With optB88-vdW on rev-vdW-DF2 geometries, we obtain for an ordered monolayer of the phosphonic acid C6H7O3P (R-PO(OH)2 → RPO3H* + H*, R = phenyl, H* on a surface anion) on uncovered (0001) surface of the hexagonal phase of La2O3 (coverage 4.99 molecules nm⁻², 2 per surface cell) (remark: not checked against measurements; protons moved, so the layer isn't quite the equation's product; includes a rearrangement of the surface) a SAM formation energy per molecule vs the unfunctionalized surface and gas-phase precursor (negative if exothermic) of -3.12 eV.
With r²SCAN, we obtain for the C_i–P_Ru defect pair in Ru (P63/mmc, no. 194) (96-site supercell, pair distance 1.71 Å, no shared host neighbors, C coordinated to 3 Ru) (remark: not checked against measurements; the interaction reaches far, so further shells and periodic images may matter) an E_bind (> 0 attractive, < 0 repulsive) of 0.279 eV.
Calculations on gaseous RhCl2 (name: rhodium dichloride) with binary-encounter-Bethe (BEB) theory on Hartree-Fock orbitals with an ωB97M-V threshold (remark: not checked against measurements) yield a rate coefficient for ionization by electron impact (Maxwell–Boltzmann distribution, k_BT_e = 2 eV) of 1.8e-16 m³/s.
Calculations on a Ga atom (bonded to 3 N at 1.89 to 1.90 Å; 2.1 Å from the defect's centre; 0.9 Å into the GaN from the interface at the Ga face (0001) of GaN) at an N vacancy with added H (charge +2; 1.4 Å into the GaN from the interface at the Ga face (0001) of GaN) in a stack of pseudomorphic Al0.25Ga0.75N on GaN(0001) with HSE06 ΔSCF (remark: atoms' shifts narrowly missed their lab check; one small model of the interface; the alloy is an ordered stand-in; the passivant doesn't stay bonded at the defect) yield a Ga 2p BE shift vs. the same atom without the defect of 1.42 eV.
Calculations on interstitial Ar (Ar(i)) diffusion in ScAl (Pm-3m, no. 221) (at 1 bar Ar, assuming a dilute solution and no compound formation) with RPBE + harmonic transition-state theory on rescaled r2SCAN geometries and vibrations (remark: not checked against measurements; the whole cell distorts at a saddle, so it may depend much on the cell's size) yield a log10 permeability in atoms/(m·s) at 100 °C of -93.6, a log10 permeability in atoms/(m·s) at 400 °C of -44.8 and a log10 permeability in atoms/(m·s) at 800 °C of -22.0.
Calculations on the reaction Ru(C6H6)(chd)* → Ru(C6H6)* + chd* on Al-terminated RuAl(100) precovered with 16.1 H per nm² (1.61 nm² cell, chd: 1,3-cyclohexadiene) with harmonic transition-state theory on RPBE//rev-vdW-DF2 (remark: only an estimate, as no saddle converged; may be too fast, as any rise to the separated fragments isn't counted) yield a lg(k_fwd/s⁻¹) at 200 °C of -25.3, a lg(k_fwd/s⁻¹) at 300 °C of -18.7, a lg(k_fwd/s⁻¹) at 400 °C of -14.0 and a log10 of the reactive sticking probability at 300 °C, assuming no blocking by the layer of -36.8.
Calculations on Al(N(CH3)2)I2 adsorbed on Al/Cu-terminated η2-CuAl(001) (axes b < c < a) with rev-vdW-DF2 (remark: this method missed its lab check) yield an adsorption energy E_ads (negative = bound) of -2.80 eV and an E_f [Al(s)/CH4(g)/NH3(g)/HI(g)/H2(g) references] of -3.13 eV.
With HSE06+rVV10 on r2SCAN+rVV10 geometries, we obtain for Ca single atom on defective free-standing 1H-MoSe2 monolayer with one missing Mo atom (initial adsorption site, periodic layer of 80 atoms per supercell) an E_HOMO vs. vacuum level on the side with the atom of -4.77 eV and a LUMO energy relative to the vacuum level on the atom's side of -3.98 eV.
Calculations on (CH3)3CNH2 adsorbed on the Mo(110) surface precovered with 10.7 × 10^14 NH/cm² (slab cell with a surface area of 1.12 nm²) with r2SCAN+rVV10//rev-vdW-DF2 (remark: the same calculation in rev-vdW-DF2 missed its lab check on clean surfaces) yield an adsorption energy E_ads (negative = bound) of -0.76 eV and an E_ads − E_ads(clean surface), positive if weaker of 0.73 eV.
Calculations on hexagonal wurtzite Zn0.67Mg0.33O with 8.33% anion-site S doping (fully relaxed Zn32Mg16O44S4 supercell, one special quasi-random structure) with r2SCAN+rVV10 (remark: this method missed its lab check) yield an ε_xx^∞ (x ⊥ c) of 3.84 and a high-frequency dielectric constant parallel to the c axis of 3.95.
Calculations on the etch step (*O)3SiF + HF(g) → (*O)2SiF2 + *OH (HF breaking the Si-O back bond; biaxially strained by +4%) on (101) surface of α-cristobalite SiO2 with a single-silanol density of 4.9 nm⁻² (A_cell = 1.76 nm²) with r2SCAN+rVV10 (remark: not checked against measurements) yield a pre-reaction adsorption energy (negative = favorable) of -0.80 eV, a reaction energy from separated reactants to product of -0.41 eV and a reaction energy from separated reactants to product at the most favorable site found of -0.54 eV.
With LAK ΔSCF on r2SCAN geometries, we obtain for an In atom (neighbours O at 2.01, 2.05, 2.09, 2.18 and 2.37 Å; nearest metal Ga at 3.20 Å; 2.63 Å from the defect) at interstitial H (charge +1; as a hydroxyl; nearest metals Ga at 2.4 Å, Zn at 2.5 Å, In at 2.6 Å, In at 2.8 Å and Zn at 3.4 Å) in amorphous multicomponent oxide with In, Ga and Zn cations in a mole ratio of 1:4:1 (remark: not checked against measurements; a learned potential made the glass; without the cell's charged background, about 0.2 eV higher per unit of positive charge) an In 3d BE shift vs. mean In BE of the defect-free film of 0.14 eV.
Calculations on an ordered monolayer of the carboxylic acid C13H10O2 (R-COOH → RCOO* + ½ H2, R = biphenyl-4-yl) on clean silver (111) surface (coverage 3.97 molecules nm⁻², 2 per surface cell) with r2SCAN+rVV10 on rev-vdW-DF2 geometries (remark: not checked against measurements) yield a SAM formation energy per molecule vs the unfunctionalized surface and gas-phase precursor (negative if exothermic) of -1.13 eV and a substrate workfunction (WF) before SAM deposition of 4.53 eV.
Calculations on an O atom (bonded to 2 In and 1 Ga; to 2 In, 1 Ga and 1 Zn without the defect; 2.79 Å from the defect) at an O vacancy holding one H (charge -1; as H on metal; the missing O was bonded to 3 In and 1 Ga; nearest metals Ga at 1.8 Å, In at 2.2 Å, In at 2.4 Å, In at 2.5 Å and Ga at 3.4 Å) in amorphous multicomponent oxide with In, Ga and Zn cations in a mole ratio of 2:1:2 with r²SCAN (remark: such values missed their lab check; a learned potential made the glass; it may ionize in a larger cell; metals trap two of the electrons, and in HSE06 such forms are almost never as stable as charge +1) yield a C_Q(¹⁷O) of 3.43 MHz and an EFG tensor asymmetry of 0.33.
Calculations on an extra Rh atom in amorphous Ta3N5 (charge +1, mean over cells) with HSE06 on r2SCAN geometries (remark: not checked against measurements; a learned potential made the glass) yield an effective migration barrier over 10 Å, measured from the lowest site of 2.77 eV.
With r²SCAN, we obtain for zirconium-doped In2O3 (Ia-3) containing 4.8×10²⁰ cm⁻³ of substitutional Zr_In (1.56% of that sublattice) (periodic neutral doping, 6 O neighbour shell, cell fixed at the r2SCAN lattice of the undoped host, site symmetry 2) (remark: the same calculation in HSE06 missed its lab check; another form is close in energy, and other methods may prefer it) a spin-orbit-induced relative change in m*_opt of the undoped host at equivalent rigid-band electron doping of 0.0 %.
Calculations on an Bi atom occupying an Zr site in amorphous Zr41Si11N48 (unweighted average over sites) with PBEsol on r2SCAN geometries (remark: not checked against measurements; a learned potential made the glass; some hops end in hardly any well; other atoms move most in some hops; sites were chosen for an easy hop of the host's atom) yield an energy barrier for hopping into an adjacent Zr vacancy of 0.80 eV.
With r2SCAN+rVV10, we obtain for the reaction CH3* + H* → CH4(g) (recombinative desorption) at the two atoms of the upper terrace's last dimer (Si-CH3 and Si-H) on otherwise H-covered Si(001)-2×1 with rebonded SB steps (4.73 nm² cell) (remark: a bare dimer is flat rather than buckled in some state) a R(C-H) in the transition-state geometry, new bond of 1.37 Å, a R(Si-C) in the transition-state geometry, bond broken of 2.14 Å, a R(Si-H) in the transition-state geometry, bond broken of 2.01 Å and a lower bound on ν_imag at the transition state of 1193 cm⁻¹.
Calculations on the gas-phase oxidative addition Rh(C2H4)Cp + SiHCl3 → RhH(SiCl3)(C2H4)Cp with ωB97M-V//ωB97X-D3(BJ) (remark: this method missed its lab check on activation energies) yield an enthalpy of the singlet transition state relative to the separated reactants at 298 K of -23.7 kJ/mol.
With B3LYP-D4/C-PCM, we obtain for hydrolytic cleavage of the silicon–nitrogen bond of the SiCN model compound SiF3-N(CH3)SiH3 by H3O⁺ in aqueous acid (3 additional explicit water molecules, 1 M etchant, associative mechanism) (remark: this method missed its lab check; ωB97M-V's Si-N barriers are far below those from measured etch rates) a free energy rise between the two structures that determine the ωB97M-V barrier (25 °C) of 64.9 kJ/mol.
Calculations on gaseous SiF2ClI (name: chlorodifluoroiodosilane) with G0W0@ωB97X-D3(BJ)//ωB97X-D3(BJ) (remark: not checked against measurements) yield an ionisation energy of occupied level 11, counted from the highest, degenerate levels grouped of 22.3 eV, an ionisation energy of occupied level 12, counted from the highest, degenerate levels grouped of 26.4 eV and an ionisation energy of occupied level 13, counted from the highest, degenerate levels grouped of 38.2 eV.
Calculations on the C–N complex (C(Ge)–N(Ge)) in Ge-I (lowest formation energy configuration for each q) with HSE06 yield a minimum principal component of the elastic dipole tensor for q = 0 (positive = expansive) of -25.2 eV, a median of the three elastic dipole tensor eigenvalues for the defect with charge 0 (positive when the crystal tends to expand) of -25.2 eV and a largest eigenvalue of the defect force-dipole tensor at charge 0 (positive when the defect expands the lattice) of 0.3 eV.
With HSE06 ΔSCF on r2SCAN geometries, we obtain for an O atom (of a hydroxyl; neighbours Ga at 1.86 Å (which has 4 O), Zn at 2.16 Å (4 O), Zn at 2.20 Å (4 O); H at 1.046 Å; 1.05 Å from the defect) at interstitial H (charge -1; as a hydroxyl; nearest metals Ga at 2.3 Å, Zn at 2.4 Å, Zn at 2.6 Å, Zn at 2.7 Å and Zn at 2.9 Å) in amorphous Ga-Zn oxide (Ga:Zn = 1:1) (remark: a learned potential made the glass; metals trap two of the electrons; without the cell's charged background, about 0.2 eV higher per unit of positive charge) an O 1s BE shift vs. mean O BE of the defect-free film of 1.07 eV.
Calculations on Ca/Ge co-doped zinc-blende GaN (4.17% Ca and 4.17% Ge, as fractions of cation sites) (fully relaxed Ga44Ca2Ge2N48 supercell, one special quasi-random structure) with GGA-PBEsol (remark: not checked against measurements) yield an energy referenced to the wurtzite polymorph of 25.3 meV per formula unit.